First-principles data

## HfO2(-111) (monoclinic, hydroxylated, terminal OH 2.3/nm², bridging OH 2.3/nm²), MoCl5 adsorbed on a full inhibitor layer of (dimethylamino)trimethylsilane (bound by SiMe3(NMe2) + H* → SiC3H9* + C2H7N; 3.1 per nm²), less one molecule per cell,, 1.31 nm² cell
r2SCAN+rVV10 results
remark: the reference layer relaxed to a lower form
closest approach of the molecule's Cl to any surface Hf atom: 2.56 Å
closest approach of the molecule's Mo to any surface O atom: 2.02 Å
z(Mo, precursor) − z(top heavy atom, undisturbed layer): -1.7 Å
net QTAIM (Bader) charge of the adsorbed species: -0.35 e